r2SCAN+rVV10 predicts that a full inhibitor layer of (dimethylamino)dimethyl(3,3,3-trifluoropropyl)silane (bound by SiMe2(C2H4CF3)(NMe2) → SiC7H15NF3* + ½ H2) on clean (100) surface of TiN (1.78 nm² slab cell, inhibitor loading 1.7 molecules/nm²) (remark: this layer may not form) has a work function of 3.07 eV.